First-principles data

With GGA-PBEsol, we obtain for lutetium gold telluride (Lu₅Au₂Te₂) in Cmce, orthorhombic (r2SCAN structure, axes b < c < a) (remark: without dispersion, so weakly bound layers or chains may lie too far apart) a Sharvin conductance per unit area through the (111) plane of 0.258 ×10¹⁵ S/m².